| compound | symmetry | theory | result |
|---|---|---|---|
| Cs3NiCl7 | P4/mbm | r²SCAN+U+rVV10 | formation energy -1.50 eV atom⁻¹ |
| La6MgNi2 | Immm | r2SCAN | formation energy -0.17 eV atom⁻¹ |
| rhombohedral Y$_{2}$InN | R$\bar{3}$m | r2SCAN | Drude plasma energy ħΩ_p 4.14 eV; square root of the mean-square Fermi velocity 5.18 ×10⁵ m/s; product of electrical resistivity ρ and carrier mean free path λ 15.5 ×10⁻¹⁶ Ω m²; lowest plasma frequency ω$_{p}$ 2.88 eV; plasma frequency along the direction where it is highest 4.64 eV; ρλ along the most favorable axis 12.7 ×10⁻¹⁶ Ω m² |
| CaZnMn(AsO4)2(OH)·H2O | P1 | r²SCAN+U shifted to the HSE06 gap | photon energy at which the direct absorption coefficient reaches 1 μm⁻¹ 3.56 eV; theoretical offset of the absorption onset above the band gap 0.08 eV; photon energy at which the direct absorption coefficient reaches 10 μm⁻¹ 4.82 eV; direct-transition absorption coefficient α(589 nm) 0.00 per μm; ideal PCE at 0.5 μm absorber thickness (direct transitions only) 0.2 % |
| orthorhombic Ti$_{3}$Se | Cmcm | r2SCAN | bulk modulus K 135 GPa |
| Rb2AuBrF8 | Immm | r2SCAN | principal EFG component V$_{zz}$ at the Rb site -2.17 ×10²¹ V/m²; (V$_{xx}$ − V$_{yy}$)/V$_{zz}$ at the Rb site 0.15; magnitude of e²qQ/h at the Rb site 6.99 MHz; highest zero-field quadrupole resonance frequency of the Rb nuclei 3.51 MHz; principal EFG component V$_{zz}$ at the Br site -159 ×10²¹ V/m²; (V$_{xx}$ − V$_{yy}$)/V$_{zz}$ at the Br site 0.00 |
| ScFeNi2C | P4/mmm | r2SCAN | interband imaginary permittivity ε″ at 0.5 eV 37; interband imaginary permittivity ε″ at 0.75 eV 29; interband imaginary permittivity ε″ at 1 eV 21; interband imaginary permittivity ε″ at 1.25 eV 21; interband imaginary permittivity ε″ at 1.5 eV 23; interband imaginary permittivity ε″ at 2 eV 16 |
| rhombohedral BaMg$_{2}$Zn$_{2}$Ge$_{2}$ | R$\bar{3}$m | r2SCAN | D(E$_{F}$) 0.23 per eV per atom |
| cubic CaGaF$_{6}$ | Fm$\bar{3}$m | r2SCAN | interband imaginary permittivity ε″ at 3 eV 0.08; interband imaginary permittivity ε″ at 5 eV 0.00 |
| trigonal AcGeRuO$_{6}$ | P$\bar{3}$1c | r2SCAN | hole effective mass in the ab plane 6.2 m_0; hole effective mass along the c axis 5.4 m_0 |
| GaRhSe3 | Pnma | r²SCAN+rVV10 | mean atoms-in-molecules (AIM) charge on Ga 1.05 e; mean atoms-in-molecules (AIM) charge on Rh 0.37 e; mean atoms-in-molecules (AIM) charge on Se -0.47 e |
| tetragonal Zr$_{6}$MoRh | I4/mmm | r2SCAN | V/N 20.5 Å³ per atom |